Calculations on an extra rhodium atom in a bond-switched, ordinary-density glassy SiO2 model (E_F at midgap) with PBEsol on r2SCAN geometries (remark: not checked against measurements; the glass is a bond-switching model) yield an equilibrium charge state of 0.00 e.
With DFT-HSE06, we obtain for silicon-site rhodium (Rh_{Si}) in beta-Si3N4 (charge -1, spin 1, about C1 symmetry, nucleus: Si with 4 N at 1.66 to 1.75 Å, 3.07 Å from the atom with the most spin) (remark: the isotropic part lacks core polarization) a ²⁹Si a_iso of -7.87 MHz and an axial component b of the ²⁹Si hyperfine tensor (A∥ = a + 2b) of -0.72 MHz.
With DFT-r2SCAN, we obtain for rhombohedral Ga2O3 [R-3c] (corundum-type, under pure shear stress along [-1100] on (0001)) a d(Ga–O) of the most stretched bond at shear strain γ = 0% of 2.076 Å, a d(Ga–O) of the most stretched bond at shear strain γ = 1.4% of 2.093 Å, a d(Ga–O) of the most stretched bond at shear strain γ = 3.5% of 2.120 Å, a d(Ga–O) of the most stretched bond at shear strain γ = 7% of 2.172 Å, a d(Ga–O) of the most stretched bond at shear strain γ = 10.5% of 2.235 Å and a d(Ga–O) of the most stretched bond at shear strain γ = 14% of 2.308 Å.
Calculations on the reaction Ir(EtCp)(chd)* → Ir(cyclo[C(CHCH3)CHCHCHCH])(chd)* + H* on Ir(211) precovered with 1.6 (EtCp) per nm² (1.82 nm² cell, chd: 1,3-cyclohexadiene) with r2SCAN+rVV10//rev-vdW-DF2 (remark: the same calculation in rev-vdW-DF2 missed its lab check on clean surfaces' barriers; an adsorbate's ring lies on the surface, and has nearly left its metal) yield a forward barrier E_a,fwd, referenced to the adsorbed reactant of 0.85 eV.